The (101̄1) surface of W₃Ta₂ (R3̄m) (d_slab = 15.0 Å) was studied in EAM (force field), where its specific surface energy equals 2.88 J/m². The (112̄0) surface of Al₂MoNb₃C₂ (P3m1) (d_slab = 7.7 Å) was studied in r²SCAN+SOC (remark: doubtful: it includes the strain energy of another functional's geometry), where its specific surface energy equals 2.68 J/m². Within PBEsol, Ti₄HfN₅ (Immm) is found to have a formation energy per atom of -1.94 eV atom⁻¹. The (11-20) surface of CsSnSb (P63mc) (6.7 Å film) was studied in WC, where its computed smallest direct gap equals 0.769 eV. The (100) surface of Zn₂AuLaGe (I4mm) (d_slab = 4.2 Å) was studied in r2SCAN, where its specific surface energy equals 1.20 J/m². The (110) surface of RhGaSb (F-43m) (8.6 Å film) was studied in PBEsol, where its DOS near EF (about ±0.2 eV) equals 0.510 states/eV per atom. Ta₂MgS₄ (Pnnm) was studied in PBEsol, where its B0 equals 97 GPa. Al₂Ni₂Sc (P4/nmm) was studied in SevenNet-0 (machine-learned potential), where its B0 equals 110 GPa.